[PET-MAD-S 1.6+D3(BJ) (machine-learned potential)] RbKGeI4 in Cmcm: K0 = 15 GPa